hybrid DFT (HSE06) predicts that Ru at an interstitial site in C (Fd-3m) (at the lowest point of the migration energy curve) (remark: a rival form or path lies close; the same calculation in r2SCAN missed its lab check) has a lowest principal value of the elastic dipole (positive if it expands the crystal) (charge 0) of 45.3 eV, a middle principal value of the elastic dipole (positive if it expands the crystal) (charge 0) of 49.9 eV and a highest principal value of the elastic dipole (positive if it expands the crystal) (charge 0) of 96.2 eV.

DFT (r2SCAN) gives a Cu substitutional on Zn next to a N substitutional on O in zincite (ZnO) (energetically preferred configuration in each charge state) (remark: not checked against measurements) a lowest principal value of the elastic dipole (positive if it expands the crystal) (charge 0) of -2.2 eV, a middle principal value of the elastic dipole (positive if it expands the crystal) (charge 0) of -1.3 eV and a highest principal value of the elastic dipole (positive if it expands the crystal) (charge 0) of 1.0 eV.

DFT-PBEsol predicts that Cu at an interstitial site in fluorite CaF2 (at the lowest point of the migration energy curve) (remark: a rival form or path lies close; the supercell may bias an open shell's anisotropy; not checked against measurements) has a lowest principal value of the elastic dipole (positive if it expands the crystal) (charge +2, Fermi level at the valence band top) of 8.4 eV, a middle principal value of the elastic dipole (positive if it expands the crystal) (charge +2, Fermi level at the valence band top) of 10.9 eV and a highest principal value of the elastic dipole (positive if it expands the crystal) (charge +2, Fermi level at the valence band top) of 13.2 eV.

DD-r²SCAN predicts that the C–vacancy pair in α-Ge (energetically preferred configuration in each charge state) (remark: the spin is unsure) has a lowest principal value of the elastic dipole (positive if it expands the crystal) (charge 0) of -25.2 eV, a middle principal value of the elastic dipole (positive if it expands the crystal) (charge 0) of -15.3 eV and a highest principal value of the elastic dipole (positive if it expands the crystal) (charge 0) of -1.9 eV.

DD-r²SCAN gives a Na substitutional on Cu next to a Zn substitutional on Cu in Cu2O (Pn-3m) (energetically preferred configuration in each charge state) (remark: not checked against measurements) a lowest principal value of the elastic dipole (positive if it expands the crystal) (charge -1, Fermi level at the valence band top) of 2.4 eV, a middle principal value of the elastic dipole (positive if it expands the crystal) (charge -1, Fermi level at the valence band top) of 3.1 eV and a highest principal value of the elastic dipole (positive if it expands the crystal) (charge -1, Fermi level at the valence band top) of 4.0 eV.

hybrid DFT (HSE06) predicts that S on O's site next to a vacancy of O in monoclinic HfO2 (P21/c) (in its lowest form at each charge) (remark: not checked against measurements) has a lowest principal value of the elastic dipole (positive if it expands the crystal) (charge 0) of -5.1 eV, a middle principal value of the elastic dipole (positive if it expands the crystal) (charge 0) of 3.9 eV and a highest principal value of the elastic dipole (positive if it expands the crystal) (charge 0) of 20.7 eV.

DD-r²SCAN gives a zinc divacancy in ZnTe (F-43m) (energetically preferred configuration in each charge state) (remark: the pair may not be bound; not checked against measurements) a lowest principal value of the elastic dipole (positive if it expands the crystal) (charge -4, Fermi level at the valence band top) of -8.7 eV, a middle principal value of the elastic dipole (positive if it expands the crystal) (charge -4, Fermi level at the valence band top) of -7.7 eV and a highest principal value of the elastic dipole (positive if it expands the crystal) (charge -4, Fermi level at the valence band top) of -7.5 eV.

DFT-PBEsol predicts that Zr at an interstitial site in bixbyite Sc2O3 (at the lowest point of the migration energy curve) (remark: not checked against measurements) has a lowest principal value of the elastic dipole (positive if it expands the crystal) (charge +4, Fermi level at the valence band top) of 17.2 eV, a middle principal value of the elastic dipole (positive if it expands the crystal) (charge +4, Fermi level at the valence band top) of 18.2 eV and a highest principal value of the elastic dipole (positive if it expands the crystal) (charge +4, Fermi level at the valence band top) of 20.9 eV.

DD-r²SCAN gives F on O's site next to Y on La's site in hexagonal La2O3 (P-3m1) (in its lowest form at each charge) (remark: not checked against measurements) a lowest principal value of the elastic dipole (positive if it expands the crystal) (charge +1, Fermi level at the valence band top) of -4.5 eV, a middle principal value of the elastic dipole (positive if it expands the crystal) (charge +1, Fermi level at the valence band top) of -3.6 eV and a highest principal value of the elastic dipole (positive if it expands the crystal) (charge +1, Fermi level at the valence band top) of -2.7 eV.

hybrid DFT (HSE06) predicts that a Ca substitutional on Al next to a Hf substitutional on Al in wurtzite AlN (P63mc) (energetically preferred configuration in each charge state) (remark: not checked against measurements) has a lowest principal value of the elastic dipole (positive if it expands the crystal) (charge +1, Fermi level at the valence band top) of 24.2 eV, a middle principal value of the elastic dipole (positive if it expands the crystal) (charge +1, Fermi level at the valence band top) of 25.5 eV and a highest principal value of the elastic dipole (positive if it expands the crystal) (charge +1, Fermi level at the valence band top) of 28.3 eV.

DD-r²SCAN predicts that substitutional Pt next to O at an interstitial site in Si-I (energetically preferred configuration in each charge state) has a lowest principal value of the elastic dipole (positive if it expands the crystal) (charge 0) of -3.3 eV, a middle principal value of the elastic dipole (positive if it expands the crystal) (charge 0) of -0.7 eV and a highest principal value of the elastic dipole (positive if it expands the crystal) (charge 0) of 21.7 eV.

DD-r²SCAN predicts that a B substitutional on Si next to a Hf substitutional on Si in low quartz (SiO2) (energetically preferred configuration in each charge state) (remark: not checked against measurements) has a lowest principal value of the elastic dipole (positive if it expands the crystal) (charge -1, Fermi level at the valence band top) of -3.3 eV, a middle principal value of the elastic dipole (positive if it expands the crystal) (charge -1, Fermi level at the valence band top) of 0.6 eV and a highest principal value of the elastic dipole (positive if it expands the crystal) (charge -1, Fermi level at the valence band top) of 8.3 eV.

DFT-PBEsol predicts that interstitial C in cubic Y2O3 (Ia-3) (in the lowest form on its migration path) (remark: a rival form or path lies close; not checked against measurements) has a lowest principal value of the elastic dipole (positive if it expands the crystal) (charge -2, Fermi level at the valence band top) of 5.0 eV, a middle principal value of the elastic dipole (positive if it expands the crystal) (charge -2, Fermi level at the valence band top) of 7.7 eV and a highest principal value of the elastic dipole (positive if it expands the crystal) (charge -2, Fermi level at the valence band top) of 19.7 eV.

hybrid DFT (HSE06) predicts that Mg on In's site next to a vacancy of In in bixbyite In2O3 (Ia-3) (in its lowest form at each charge) (remark: the supercell may bias an open shell's anisotropy; not checked against measurements) has a lowest principal value of the elastic dipole (positive if it expands the crystal) (charge -1, Fermi level at the valence band top) of -7.3 eV, a middle principal value of the elastic dipole (positive if it expands the crystal) (charge -1, Fermi level at the valence band top) of 0.6 eV and a highest principal value of the elastic dipole (positive if it expands the crystal) (charge -1, Fermi level at the valence band top) of 2.2 eV.

DFT (r2SCAN) gives a C substitutional on Al next to a Ga substitutional on Al in alpha-Al2O3 (energetically preferred configuration in each charge state) (remark: the supercell may bias an open shell's anisotropy; not checked against measurements) a lowest principal value of the elastic dipole (positive if it expands the crystal) (charge +2, Fermi level at the valence band top) of -0.6 eV, a middle principal value of the elastic dipole (positive if it expands the crystal) (charge +2, Fermi level at the valence band top) of 1.8 eV and a highest principal value of the elastic dipole (positive if it expands the crystal) (charge +2, Fermi level at the valence band top) of 26.7 eV.

DFT (r2SCAN) predicts that a Be substitutional on Si next to a N substitutional on C in 4H-SiC (energetically preferred configuration in each charge state) (remark: not checked against measurements) has a lowest principal value of the elastic dipole (positive if it expands the crystal) (charge 0) of -10.0 eV, a middle principal value of the elastic dipole (positive if it expands the crystal) (charge 0) of -3.9 eV and a highest principal value of the elastic dipole (positive if it expands the crystal) (charge 0) of -2.6 eV.